Calculations on Hf₄AlC₂O (P-6m2, No. 187) with r2SCAN yield a heat of formation of -1.3 eV atom⁻¹.

Calculations on Li₂Pb₃Br₈ (C2/m, No. 12) with r2SCAN+rVV10 yield a heat of formation of -1.2 eV atom⁻¹.

With r2SCAN, we obtain for Ta₂ZnGa₂Al₃ (P-4m2, No. 115) a heat of formation of -0.3 eV atom⁻¹.

With r2SCAN, we obtain for Ag₂AlSbS₄ (P1, No. 1) a heat of formation of -0.5 eV atom⁻¹.

With r2SCAN+U, we obtain for CoSn₃(PO₄)₄ (Pm, No. 6) a heat of formation of -2.1 eV atom⁻¹.

With r2SCAN, we obtain for Y₃Fe₄Al₂ (P-1, No. 2) a heat of formation of -0.2 eV atom⁻¹.

Calculations on La4InSn3 (Pmm2) with r2SCAN yield a heat of formation of -0.9 eV atom⁻¹.

Calculations on TbGa₆ (P4/nbm, No. 125) with r2SCAN yield a heat of formation of -0.4 eV atom⁻¹.

With r2SCAN+rVV10, we obtain for C₁₁H₁₄N₂O₄ (P-1, No. 2) a heat of formation of -0.2 eV atom⁻¹.

Calculations on Ni13Pt2 (P-1) with r2SCAN yield a heat of formation of 0.0 eV atom⁻¹.

Calculations on U3Pt3Sn4 (I-43d) with r2SCAN yield a heat of formation of -0.7 eV atom⁻¹.

Calculations on GdVO₄ (gadolinium vanadate) (P4/nbm, No. 125) with r2SCAN yield a heat of formation of -3.2 eV atom⁻¹.

Calculations on SbO₂(OH) (Fdd2, No. 43) with r2SCAN yield a heat of formation of -1.3 eV atom⁻¹.

Calculations on K9InSe7 (P21/c) with r2SCAN+rVV10 yield a heat of formation of -1.3 eV atom⁻¹.

Calculations on EuMnBi₂ (I4/mmm, No. 139) with r2SCAN+rVV10 yield a heat of formation of -0.6 eV atom⁻¹.

With r2SCAN, we obtain for CdZnO₂ (Pna2₁, No. 33) a heat of formation of -1.4 eV atom⁻¹.